Computed values

normal spinel MgAl2O4, Hf incorporated on the Mg sublattice (Hf_Mg) by DFT-r2SCAN => distance from the Hf atom to its nearest neighbour, O (charge -1) 1.97 Å, displacement of the Hf atom from the lattice site (charge -1) 0.20 Å
MgZnO2 (Pmc2_1), Hf incorporated on the Mg sublattice (Hf_Mg), ordered alloy by DD-RSH-CAM (remark: this charge state isn't settled) => distance from the Hf atom to its nearest neighbour, O (charge +2) 1.95 Å, displacement of the Hf atom from the lattice site (charge +2) 0.08 Å